DFT results

Within r2SCAN with HSE06 band edges, antisite Al on the Ca sublattice in titanite-type CaAlTaO5 is found to have an unpaired-electron count n_unp at a net charge of +1 of 0.00, an unpaired-electron count n_unp at a net charge of 0 of 1 and an unpaired-electron count n_unp at a net charge of -1 of 0.00. A F-on-O substitution in 1:2 ordered perovskite Ba3MgTa2O9 (crystallographic site 6i, (x, y, z) = (0.17, 0.83, 0.68)) was studied in r2SCAN with HSE06 band edges (remark: further charges may be stable), where its unpaired-electron count n_unp at a net charge of +1 equals 0.00 and its unpaired-electron count n_unp at a net charge of 0 equals 1. Cu vacancy in sulvanite-type Cu3VTe4 (P-43m) was studied in r2SCAN+rVV10 with HSE06 band edges, where its unpaired-electron count n_unp at a net charge of 0 equals 1 and its unpaired-electron count n_unp at a net charge of -1 equals 0.00. N on Te's site in Cu3TaTe4 (P-43m) was studied in r2SCAN+rVV10 with HSE06 band edges, where its unpaired-electron count n_unp at a net charge of 0 equals 1 and its unpaired-electron count n_unp at a net charge of -1 equals 0.00. Within r2SCAN+rVV10 with HSE06 band edges, a N-on-Te substitution in monoclinic Ba6Te3SeS2 (C2/m) (4g site at (0, 0.34, 0)) is found to have an unpaired-electron count n_unp at a net charge of +1 of 2, an unpaired-electron count n_unp at a net charge of 0 of 1 and an unpaired-electron count n_unp at a net charge of -1 of 0.00. A C-on-O substitution in trigonal Sr3P6O6N8 (P-3) was studied in r2SCAN with HSE06 band edges, where its unpaired-electron count n_unp at a net charge of +4 equals 0.00, its unpaired-electron count n_unp at a net charge of +3 equals 1, its unpaired-electron count n_unp at a net charge of +2 equals 0.00, its unpaired-electron count n_unp at a net charge of +1 equals 1, its unpaired-electron count n_unp at a net charge of 0 equals 0.00 and its unpaired-electron count n_unp at a net charge of -1 equals 1. Within r2SCAN with HSE06 band edges, a Zr-on-Sc substitution in cubic Sc2O3 (Wyck. 8a, frac. coords. 0 0 0) is found to have an unpaired-electron count n_unp at a net charge of +1 of 0.00, an unpaired-electron count n_unp at a net charge of 0 of 1 and an unpaired-electron count n_unp at a net charge of -1 of 0.00. Interstitial Br in orthorhombic Li2MgBr4 (Cmmm) was studied in r2SCAN with HSE06 band edges, where its unpaired-electron count n_unp at a net charge of +1 equals 0.00, its unpaired-electron count n_unp at a net charge of 0 equals 1 and its unpaired-electron count n_unp at a net charge of -1 equals 0.00.